[r²SCAN] Al in place of Si at the interface of CoSi2(111) on Si(111), type B, 1.95×10¹⁴ per cm² (remark: the contact is strongly strained; an idealized interface; this method failed its lab check): relative energy (substituting for Si in atomic layer 3 of CoSi2, vs. main interface site) = 0.24 eV, ΔE (substituting for Si in bulk CoSi2, relative to the main interface site) = 0.45 eV
[r2SCAN+rVV10] P21/c Pt5Se4(001) on F-43m InSb(110): shortest nearest-neighbour distance across the interface = 2.64 Å, interface dipole Δ = 0.81 eV